First-principles data

An O atom (neighbours Zn at 1.95 Å (which has 4 O), Zn at 2.03 Å (4 O), Zn at 2.16 Å (4 O), In at 2.25 Å (6 O)) in amorphous In-Zn mixed oxide with a molar In-to-Zn ratio of 1:5 (undefected host, quenched structure no. 3, broadening width 1 eV, energies corrected to reproduce the experimental peak in ZnO) was studied in r²SCAN with half a core hole (remark: such values missed their lab check; a learned potential made the glass), where its leading-edge position of the O K-edge XAS at σ_abs = 0.25 Mb equals 531.53 eV, its center of gravity of the O K-edge absorption from 528 to 548 eV equals 538.13 eV, its E_peak (O K-edge XAS, peak 1 of 3) equals 533.8 eV, its position of the 2nd of 3 oxygen K-edge absorption peaks equals 536.5 eV and its O K-edge XANES peak position (peak 3 of 3) equals 542.6 eV.
Within LAK with a full core hole on r²SCAN geometries, an O atom (neighbours Ga at 1.91 Å (which has 5 O), In at 2.06 Å (6 O), In at 2.14 Å (6 O)) in amorphous In-Ga oxide (In:Ga = 2:1) (defect-free, quenched sample 7, 1 eV broadening, energy scale calibrated to ZnO's measured peak) (remark: such values missed their lab check; a learned potential made the glass) is found to have a leading-edge position of the O K-edge XAS at σ_abs = 0.25 Mb of 531.76 eV, a center of gravity of the O K-edge absorption from 528 to 548 eV of 538.43 eV, an E_peak (O K-edge XAS, peak 1 of 3) of 533.8 eV, a position of the 2nd of 3 oxygen K-edge absorption peaks of 538.6 eV and an O K-edge XANES peak position (peak 3 of 3) of 540.2 eV.
Within r²SCAN with a full core hole, an O atom (neighbours Ga at 1.80 Å (which has 4 O), Zn at 1.88 Å (4 O), Zn at 1.93 Å (5 O)) in amorphous Ga-Zn oxide (Ga:Zn = 1:2) (defect-free, quenched sample 2, 1 eV broadening, energy scale calibrated to ZnO's measured peak) (remark: such values missed their lab check; a learned potential made the glass) is found to have a leading-edge position of the O K-edge XAS at σ_abs = 0.25 Mb of 532.42 eV, a center of gravity of the O K-edge absorption from 528 to 548 eV of 538.87 eV, an E_peak (O K-edge XAS, peak 1 of 4) of 534.4 eV, a position of the 2nd of 4 oxygen K-edge absorption peaks of 536.8 eV, an O K-edge XANES peak position (peak 3 of 4) of 538.8 eV and an O K-edge XAS peak position (4th of 4 peaks) of 542.1 eV.
Within LAK with a full core hole on r²SCAN geometries, an O atom (neighbours Ga at 1.90 Å (which has 4 O), Ga at 1.94 Å (5 O), Zn at 2.12 Å (5 O), In at 2.17 Å (6 O)) in amorphous InGaZnO4 of low density (5.53 g/cm³) (defect-free, quenched sample 5, 1 eV broadening, energy scale calibrated to ZnO's measured peak) (remark: such values missed their lab check; a learned potential made the glass) is found to have a leading-edge position of the O K-edge XAS at σ_abs = 0.25 Mb of 532.53 eV, a center of gravity of the O K-edge absorption from 528 to 548 eV of 538.92 eV, an E_peak (O K-edge XAS, peak 1 of 2) of 534.4 eV and a position of the 2nd of 2 oxygen K-edge absorption peaks of 543.6 eV.
An O atom (neighbours Zn at 1.92 Å (which has 4 O), Zn at 1.98 Å (5 O), In at 2.07 Å (6 O)) in amorphous In-Zn mixed oxide with a molar In-to-Zn ratio of 1:2 (undefected host, quenched structure no. 3, broadening width 1 eV, energies corrected to reproduce the experimental peak in ZnO) was studied in LAK with a full core hole on r²SCAN geometries (remark: such values missed their lab check; a learned potential made the glass), where its leading-edge position of the O K-edge XAS at σ_abs = 0.25 Mb equals 531.62 eV, its center of gravity of the O K-edge absorption from 528 to 548 eV equals 538.44 eV, its E_peak (O K-edge XAS, peak 1 of 3) equals 533.4 eV, its position of the 2nd of 3 oxygen K-edge absorption peaks equals 538.9 eV and its O K-edge XANES peak position (peak 3 of 3) equals 544.3 eV.
An O atom (neighbours Ga at 1.86 Å (which has 5 O), Ga at 1.88 Å (4 O), Ga at 2.01 Å (4 O); 2.1 Å from the defect) at an O vacancy (charge +2; the missing O was bonded to 3 Ga; nearest metals Ga at 1.9 Å, Ga at 2.2 Å, Ga at 2.9 Å, Ga at 3.0 Å and Ga at 3.2 Å) in amorphous Ga2O3 (1 eV broadening, energy scale calibrated to ZnO's measured peak) was studied in r²SCAN with half a core hole (remark: such values missed their lab check; a learned potential made the glass; includes a lasting rearrangement of the glass), where its leading-edge position of the O K-edge XAS at σ_abs = 0.25 Mb equals 532.75 eV, its center of gravity of the O K-edge absorption from 528 to 548 eV equals 539.06 eV, its E_peak (O K-edge XAS, peak 1 of 4) equals 534.8 eV, its position of the 2nd of 4 oxygen K-edge absorption peaks equals 537.7 eV, its O K-edge XANES peak position (peak 3 of 4) equals 539.6 eV and its O K-edge XAS peak position (4th of 4 peaks) equals 542.9 eV.
The O atom (of those within 4 Å) whose 1s level changes most at an O vacancy (charge +2) in amorphous multicomponent oxide with In, Ga and Zn cations in a mole ratio of 5:1:6 was studied in r²SCAN with half a core hole (remark: such values missed their lab check; a learned potential made the glass; some sites aren't minima in HSE06; some sites include a lasting rearrangement of the glass), where its site-averaged O K-edge XANES onset energy (5 sites with 1 In, 1 Ga, and 2 Zn nearest neighbors, 0.25 Mb cross-section criterion, 1 eV broadening, energy scale aligned with the measured ZnO peak) equals 531.57 eV, its mean E_onset at the O K edge (5 sites bonded to 1 In + 3 Zn, threshold 0.25 Mb, broadening 1 eV, calibrated to expt. ZnO peak) equals 531.42 eV, its center of gravity of the O K-edge absorption from 528 to 548 eV (mean of 28 sites, 1 eV broadening, energy scale calibrated to the measured ZnO peak) equals 538.48 eV, its O K-edge absorption centroid (528–548 eV, 1 eV broadening, calibrated to the measured ZnO peak, minimum over 28 sites) equals 537.78 eV, its O K-edge absorption centroid (528–548 eV, 1 eV broadening, calibrated to the measured ZnO peak, maximum over 28 sites) equals 539.19 eV and its O K-edge NEXAFS centroid variability between sites (1 SD, n = 28) equals 0.31 eV.
An O atom (neighbours Ga at 1.83 Å (which has 4 O), Ga at 1.95 Å (6 O), Zn at 1.98 Å (5 O)) in amorphous multicomponent oxide with In, Ga and Zn cations in a mole ratio of 1:2:1 (undefected host, quenched structure no. 8, broadening width 1 eV, energies corrected to reproduce the experimental peak in ZnO) was studied in r²SCAN with a full core hole (remark: such values missed their lab check; a learned potential made the glass), where its leading-edge position of the O K-edge XAS at σ_abs = 0.25 Mb equals 531.66 eV, its center of gravity of the O K-edge absorption from 528 to 548 eV equals 538.95 eV, its E_peak (O K-edge XAS, peak 1 of 3) equals 535.0 eV, its position of the 2nd of 3 oxygen K-edge absorption peaks equals 539.5 eV and its O K-edge XANES peak position (peak 3 of 3) equals 547.4 eV.
An O atom (neighbours Ga at 1.87 Å (which has 5 O), Zn at 1.97 Å (4 O), In at 2.11 Å (6 O); 3.07 Å from the defect) at an O vacancy (charge 0; the missing O was bonded to 1 In, 1 Ga and 1 Zn; nearest metals In at 1.4 Å, Zn at 1.9 Å, Zn at 2.7 Å, Ga at 3.1 Å and In at 3.4 Å) in amorphous In-Ga-Zn oxide (In:Ga:Zn = 4:2:3) (1 eV broadening, energy scale calibrated to ZnO's measured peak) was studied in r²SCAN with half a core hole (remark: such values missed their lab check; a learned potential made the glass), where its leading-edge position of the O K-edge XAS at σ_abs = 0.25 Mb equals 531.55 eV, its center of gravity of the O K-edge absorption from 528 to 548 eV equals 539.15 eV, its E_peak (O K-edge XAS, peak 1 of 3) equals 533.6 eV, its position of the 2nd of 3 oxygen K-edge absorption peaks equals 541.1 eV and its O K-edge XANES peak position (peak 3 of 3) equals 542.8 eV.
Within r²SCAN with a full core hole, the mean spectrum of 8 random O atoms in amorphous Ga-Zn mixed oxide with a molar Ga-to-Zn ratio of 5:1 (undefected host, quenched structure no. 3, broadening width 1 eV, energies corrected to reproduce the experimental peak in ZnO) (remark: such values missed their lab check; a learned potential made the glass) is found to have a leading-edge position of the O K-edge XAS at σ_abs = 0.25 Mb of 532.51 eV, a center of gravity of the O K-edge absorption from 528 to 548 eV of 538.76 eV and an E_peak of the O K-edge absorption (single peak) of 535.0 eV.
Within r²SCAN with half a core hole, an O atom (neighbours Ga at 1.84 Å (which has 4 O), Ga at 1.88 Å (5 O), In at 2.17 Å (5 O)) in amorphous multicomponent oxide with In, Ga and Zn cations in a mole ratio of 1:3:2 (undefected host, quenched structure no. 7, broadening width 1 eV, energies corrected to reproduce the experimental peak in ZnO) (remark: such values missed their lab check; a learned potential made the glass) is found to have a leading-edge position of the O K-edge XAS at σ_abs = 0.25 Mb of 532.40 eV, a center of gravity of the O K-edge absorption from 528 to 548 eV of 539.08 eV, an E_peak (O K-edge XAS, peak 1 of 4) of 535.3 eV, a position of the 2nd of 4 oxygen K-edge absorption peaks of 538.5 eV, an O K-edge XANES peak position (peak 3 of 4) of 540.6 eV and an O K-edge XAS peak position (4th of 4 peaks) of 546.7 eV.
Within r²SCAN with a full core hole, an O atom (neighbours In at 2.05 Å (which has 5 O), In at 2.06 Å (5 O), In at 2.14 Å (5 O)) in amorphous In-Zn oxide (In:Zn = 5:1) (defect-free, quenched sample 2, 1 eV broadening, energy scale calibrated to ZnO's measured peak) (remark: such values missed their lab check; a learned potential made the glass) is found to have a leading-edge position of the O K-edge XAS at σ_abs = 0.25 Mb of 531.29 eV, a center of gravity of the O K-edge absorption from 528 to 548 eV of 538.37 eV, an E_peak (O K-edge XAS, peak 1 of 4) of 533.0 eV, a position of the 2nd of 4 oxygen K-edge absorption peaks of 536.3 eV, an O K-edge XANES peak position (peak 3 of 4) of 541.3 eV and an O K-edge XAS peak position (4th of 4 peaks) of 543.9 eV.
Within r²SCAN with half a core hole, an O atom (neighbours Zn at 2.00 Å (which has 4 O), In at 2.12 Å (5 O), In at 2.20 Å (4 O), Zn at 2.27 Å (5 O); 2.88 Å from the defect) at an O vacancy (charge 0; the missing O was bonded to 3 In and 1 Zn; nearest metals Zn at 1.9 Å, In at 1.9 Å, In at 2.1 Å, In at 2.3 Å and Ga at 3.3 Å) in amorphous In-Ga-Zn oxide (In:Ga:Zn = 2:1:3) (1 eV broadening, energy scale calibrated to ZnO's measured peak) (remark: such values missed their lab check; a learned potential made the glass) is found to have a leading-edge position of the O K-edge XAS at σ_abs = 0.25 Mb of 530.27 eV, a center of gravity of the O K-edge absorption from 528 to 548 eV of 538.16 eV, an E_peak (O K-edge XAS, peak 1 of 5) of 531.3 eV, a position of the 2nd of 5 oxygen K-edge absorption peaks of 533.8 eV, an O K-edge XANES peak position (peak 3 of 5) of 537.2 eV and an O K-edge XAS peak position (4th of 5 peaks) of 539.2 eV.
An O atom (of a hydroxyl; neighbours Zn at 2.05 Å (which has 5 O), In at 2.20 Å (6 O); H at 0.969 Å; 0.97 Å from the defect) at interstitial H (charge +1; as a hydroxyl; nearest metals Zn at 2.4 Å, In at 2.6 Å, In at 2.8 Å, In at 2.8 Å and In at 3.4 Å) in amorphous In-Zn oxide (In:Zn = 2:1) (1 eV broadening, energy scale calibrated to ZnO's measured peak) was studied in r²SCAN with a full core hole (remark: such values missed their lab check; a learned potential made the glass; includes a lasting rearrangement of the glass), where its leading-edge position of the O K-edge XAS at σ_abs = 0.25 Mb equals 532.49 eV, its center of gravity of the O K-edge absorption from 528 to 548 eV equals 538.96 eV, its E_peak (O K-edge XAS, peak 1 of 3) equals 535.2 eV, its position of the 2nd of 3 oxygen K-edge absorption peaks equals 538.5 eV and its O K-edge XANES peak position (peak 3 of 3) equals 539.9 eV.
An O atom (neighbours Ga at 1.84 Å (which has 4 O), Ga at 1.97 Å (4 O), In at 2.20 Å (5 O), In at 2.29 Å (6 O)) in amorphous In-Ga-Zn oxide (In:Ga:Zn = 2:3:1) (defect-free, quenched sample 6, 1 eV broadening, energy scale calibrated to ZnO's measured peak) was studied in LAK with a full core hole on r²SCAN geometries (remark: such values missed their lab check; a learned potential made the glass), where its leading-edge position of the O K-edge XAS at σ_abs = 0.25 Mb equals 532.72 eV, its center of gravity of the O K-edge absorption from 528 to 548 eV equals 538.51 eV, its E_peak (O K-edge XAS, peak 1 of 3) equals 534.3 eV, its position of the 2nd of 3 oxygen K-edge absorption peaks equals 536.5 eV and its O K-edge XANES peak position (peak 3 of 3) equals 543.1 eV.
Within r²SCAN with a full core hole, an O atom (neighbours Ga at 1.84 Å (which has 4 O), Ga at 1.84 Å (4 O), In at 2.16 Å (6 O); 3.86 Å from the defect) at an O vacancy (charge 0; the missing O was bonded to 1 In and 2 Ga; nearest metals Ga at 1.4 Å, In at 1.9 Å, Ga at 2.2 Å, In at 3.6 Å and Ga at 3.7 Å) in amorphous In-Ga mixed oxide with a molar In-to-Ga ratio of 1:1 (broadened by 1 eV, energy scale aligned to the experimental peak of ZnO) (remark: such values missed their lab check; a learned potential made the glass) is found to have a leading-edge position of the O K-edge XAS at σ_abs = 0.25 Mb of 532.24 eV, a center of gravity of the O K-edge absorption from 528 to 548 eV of 539.06 eV, an E_peak (O K-edge XAS, peak 1 of 4) of 533.8 eV, a position of the 2nd of 4 oxygen K-edge absorption peaks of 537.6 eV, an O K-edge XANES peak position (peak 3 of 4) of 542.0 eV and an O K-edge XAS peak position (4th of 4 peaks) of 546.3 eV.
Within r²SCAN with half a core hole, an O atom (neighbours Ga at 1.88 Å (which has 4 O), Ga at 1.90 Å (4 O), Ga at 1.92 Å (5 O)) in amorphous Ga-Zn mixed oxide with a molar Ga-to-Zn ratio of 2:1 (undefected host, quenched structure no. 6, broadening width 1 eV, energies corrected to reproduce the experimental peak in ZnO) (remark: such values missed their lab check; a learned potential made the glass) is found to have a leading-edge position of the O K-edge XAS at σ_abs = 0.25 Mb of 533.02 eV, a center of gravity of the O K-edge absorption from 528 to 548 eV of 539.21 eV, an E_peak (O K-edge XAS, peak 1 of 2) of 536.3 eV and a position of the 2nd of 2 oxygen K-edge absorption peaks of 539.1 eV.
An O atom (neighbours Ga at 1.90 Å (which has 4 O), Zn at 1.96 Å (4 O), Zn at 1.98 Å (4 O), Zn at 2.36 Å (5 O)) in amorphous Ga-Zn mixed oxide with a molar Ga-to-Zn ratio of 1:5 (undefected host, quenched structure no. 4, broadening width 1 eV, energies corrected to reproduce the experimental peak in ZnO) was studied in LAK with a full core hole on r²SCAN geometries (remark: such values missed their lab check; a learned potential made the glass), where its leading-edge position of the O K-edge XAS at σ_abs = 0.25 Mb equals 532.21 eV, its center of gravity of the O K-edge absorption from 528 to 548 eV equals 538.36 eV, its E_peak (O K-edge XAS, peak 1 of 2) equals 534.5 eV and its position of the 2nd of 2 oxygen K-edge absorption peaks equals 542.6 eV.
Within r²SCAN with a full core hole, an O atom (neighbours In at 2.09 Å (which has 4 O), In at 2.17 Å (6 O), In at 2.19 Å (5 O), In at 2.27 Å (6 O)) in amorphous multicomponent oxide with In, Ga and Zn cations in a mole ratio of 4:1:1 (undefected host, quenched structure no. 7, broadening width 1 eV, energies corrected to reproduce the experimental peak in ZnO) (remark: such values missed their lab check; a learned potential made the glass) is found to have a leading-edge position of the O K-edge XAS at σ_abs = 0.25 Mb of 531.73 eV, a center of gravity of the O K-edge absorption from 528 to 548 eV of 538.09 eV, an E_peak (O K-edge XAS, peak 1 of 3) of 533.4 eV, a position of the 2nd of 3 oxygen K-edge absorption peaks of 536.7 eV and an O K-edge XANES peak position (peak 3 of 3) of 538.7 eV.
An O atom (neighbours Ga at 1.80 Å (which has 4 O), Zn at 1.94 Å (4 O), Zn at 1.99 Å (4 O)) in amorphous multicomponent oxide with In, Ga and Zn cations in a mole ratio of 1:3:6 (undefected host, quenched structure no. 7, broadening width 1 eV, energies corrected to reproduce the experimental peak in ZnO) was studied in r²SCAN with half a core hole (remark: such values missed their lab check; a learned potential made the glass), where its leading-edge position of the O K-edge XAS at σ_abs = 0.25 Mb equals 532.02 eV, its center of gravity of the O K-edge absorption from 528 to 548 eV equals 539.06 eV, its E_peak (O K-edge XAS, peak 1 of 2) equals 537.6 eV and its position of the 2nd of 2 oxygen K-edge absorption peaks equals 544.3 eV.
Within r²SCAN with a full core hole, the mean spectrum of 8 random O atoms in amorphous In-Ga mixed oxide with a molar In-to-Ga ratio of 1:5 (undefected host, quenched structure no. 8, broadening width 1 eV, energies corrected to reproduce the experimental peak in ZnO) (remark: such values missed their lab check; a learned potential made the glass) is found to have a leading-edge position of the O K-edge XAS at σ_abs = 0.25 Mb of 532.60 eV, a center of gravity of the O K-edge absorption from 528 to 548 eV of 538.81 eV and an E_peak of the O K-edge absorption (single peak) of 534.6 eV.
An O atom (neighbours Zn at 1.98 Å (which has 5 O), Zn at 2.08 Å (6 O), In at 2.14 Å (5 O), In at 2.18 Å (5 O)) in amorphous multicomponent oxide with In, Ga and Zn cations in a mole ratio of 3:1:1 (undefected host, quenched structure no. 8, broadening width 1 eV, energies corrected to reproduce the experimental peak in ZnO) was studied in r²SCAN with a full core hole (remark: such values missed their lab check; a learned potential made the glass), where its leading-edge position of the O K-edge XAS at σ_abs = 0.25 Mb equals 531.49 eV, its center of gravity of the O K-edge absorption from 528 to 548 eV equals 538.48 eV, its E_peak (O K-edge XAS, peak 1 of 4) equals 534.1 eV, its position of the 2nd of 4 oxygen K-edge absorption peaks equals 536.9 eV, its O K-edge XANES peak position (peak 3 of 4) equals 541.9 eV and its O K-edge XAS peak position (4th of 4 peaks) equals 546.2 eV.
An O atom (neighbours Ga at 1.84 Å (which has 4 O), Ga at 1.84 Å (4 O), Zn at 1.96 Å (5 O)) in amorphous In-Ga-Zn oxide (In:Ga:Zn = 1:4:1) (defect-free, quenched sample 6, rearranged to a lower form, 1 eV broadening, energy scale calibrated to ZnO's measured peak) was studied in r²SCAN with a full core hole (remark: such values missed their lab check; a learned potential made the glass), where its leading-edge position of the O K-edge XAS at σ_abs = 0.25 Mb equals 532.81 eV, its center of gravity of the O K-edge absorption from 528 to 548 eV equals 538.77 eV, its E_peak (O K-edge XAS, peak 1 of 2) equals 535.2 eV and its position of the 2nd of 2 oxygen K-edge absorption peaks equals 545.9 eV.
Within r²SCAN with half a core hole, an O atom (of a hydroxyl; neighbours Ga at 1.98 Å (which has 5 O), In at 2.16 Å (6 O), In at 2.51 Å (7 O); H at 1.002 Å; 1.0 Å from the defect) at interstitial H (charge +1; as a hydroxyl; nearest metals Ga at 2.3 Å, Ga at 2.4 Å, In at 2.5 Å, Ga at 3.0 Å and In at 3.0 Å) in amorphous In-Ga oxide (In:Ga = 1:2) (1 eV broadening, energy scale calibrated to ZnO's measured peak) (remark: such values missed their lab check; a learned potential made the glass) is found to have a leading-edge position of the O K-edge XAS at σ_abs = 0.25 Mb of 533.43 eV, a center of gravity of the O K-edge absorption from 528 to 548 eV of 540.35 eV and an E_peak of the O K-edge absorption (single peak) of 541.1 eV.